Calculated properties

Fe3Co2Ni7 in Amm2 by MACE-MPA-0 (machine-learned potential) -> bulk modulus K 199 GPa